DFT results

At the DFT-r2SCAN level, Ru3Ni3Ge2Si2 in No. 8 (-0.5% equibiaxial strain in (010)) shows a density of states within about 0.2 eV of the Fermi level of 0.654 states/eV per atom, an energy relative to the unstrained cell of 0.488 meV/atom and a mean in-plane stress, positive in tension of -1.133 GPa.
According to DFT-r2SCAN, MgScIr4 in F-43m (+0.5% uniaxial strain along [111]) has a lattice constant a of 7.342 Å, a density of 14.07 g/cm³, a mean distance to the nearest neighbour of 2.739 Å, a shortest distance from Ir to its first shell of neighbours of 2.587 Å, a longest distance from Ir to its first shell of neighbours of 2.605 Å and a mean transverse strain of -0.141 %.
According to DFT-HSE06, AgLiCdSiSe4 in I-4 has a formation energy of -0.71 eV per atom.
According to M06-2X, Au3NO3Se in No. 161 has a calculated smallest direct gap of 4.565 eV.
At the DFT-HSE06 level, Ni8Zn in No. 139 shows a calculated band gap of 0.00 eV.
According to DFT-PBEsol, Cr5AlSi4 in No. 123 (remark: doubtful) has a spin polarisation near the Fermi level of 4.07 %.
According to MACE-MPA-0 (machine-learned potential), SrPbLa2CoTe2O12 in No. 146 has an elastic constant C44 of 41.57 GPa, a Poisson's ratio (Hill average) of 0.320, a longitudinal speed of sound in a polycrystal of 4.745 km/s, a transverse speed of sound in a polycrystal of 2.442 km/s and an elastic Debye temperature of 340.4 K.
According to HSEsol, TaSe5 in No. 63 (+0.5% equibiaxial strain in (100)) has a density of states within about 0.4 eV of the Fermi level of 0.263 states/eV per atom.
At the DFT-HSE06 level, Co2PtSiO4 in Fmm2 shows a formation energy of -1.59 eV per atom.
According to DFT-HSE06, CsBi4Te6 in No. 12 (-1% equibiaxial strain in (100)) has a calculated band gap of 0.77 eV. As measured, unstrained CsBi4Te6 (C2/m) has a band gap of 0.1 eV (approximate value).
According to DFT (LDA), PrSCl in No. 129 has a net magnetic moment of 0.67 μB per atom.
At the DFT-r2SCAN level, HgAsSb in P3m1 (+2% biaxial strain in the (0001) plane) shows an energy relative to the unstrained cell of 2.598 meV/atom and a mean in-plane stress, positive in tension of 0.500 GPa.